Simulation summary

- cubic diamond (C), (111) surface, H-passivated thin film, t = 8.2 Å: HSE03 E$_{vac}$ − E$_{CBM}$ 0.69 eV
- α-CaF$_2$(111) surface, 9.6 Å slab: HSE06@PBE E$_{vac}$ − E$_{CBM}$ 1.20 eV
- GaS [R$\bar{3}$m], two-dimensional structure, 1L nanosheet: r2SCAN+D3(BJ) E$_{vac}$ − E$_{CBM}$ 3.61 eV
- ZnHgSSe(11$\bar{2}$0) surface [P3m1], 6.1 Å slab: rSCAN E$_{vac}$ − E$_{CBM}$ 4.25 eV
- BiCuSCl$_2$(100) surface [Cmcm], 6.0 Å slab: r2SCAN+D3(BJ) E$_{vac}$ − E$_{CBM}$ 4.50 eV
- Bi$_2$Te$_3$, two-dimensional structure: SCAN E$_{vac}$ − E$_{CBM}$ 4.45 eV
- AlSc$_5$N$_6$(100) surface [C2/m], 20.1 Å slab: DFT-LDA E$_{vac}$ − E$_{CBM}$ 3.74 eV
- Ga$_3$PAs$_2$(11$\bar{2}$0) surface [P3m1], 7.9 Å slab: DFT (PBE) E$_{vac}$ − E$_{CBM}$ 3.87 eV
- InGaS2 [R3m], sheet, 1 layer: HSE06@PBE (remark: doubtful) E$_{vac}$ − E$_{CBM}$ 3.89 eV
- TeSeO6 [C2], sheet, 2 layers: r2SCAN+D4 E$_{vac}$ − E$_{CBM}$ 6.54 eV
- wurtzite InAs(11$\bar{2}$0) surface [P6$_3$mc], 6.5 Å slab: DFT (PBE) E$_{vac}$ − E$_{CBM}$ 4.14 eV; vs lab value: InAs (cubic, F-43m): electron affinity = 4.9 eV
- ε-MoO$_3$, two-dimensional structure, 2L: r2SCAN+rVV10 E$_{vac}$ − E$_{CBM}$ 6.60 eV; vs lab value: MoO3 (Pnma): electron affinity = 6.4 eV
- InN(110) surface [F$\bar{4}$3m], 7.1 Å slab: DFT (PBEsol) E$_{vac}$ − E$_{CBM}$ 4.69 eV; vs lab value: InN (P63mc): electron affinity = 5.8 eV
- beta-Ge$_3$N$_4$(0001) surface [P6$_3$/m], 4.7 Å slab: PBE0@PBE E$_{vac}$ − E$_{CBM}$ 5.34 eV
- GaIn$_5$Se$_4$S$_2$ [Cm], two-dimensional structure, 1L nanosheet: PBE+D3(BJ) (remark: doubtful) E$_{vac}$ − E$_{CBM}$ 4.39 eV
- GaKF$_4$(100) surface [I$\bar{4}$m2], 3.7 Å slab: HSE06 hybrid DFT E$_{vac}$ − E$_{CBM}$ 2.80 eV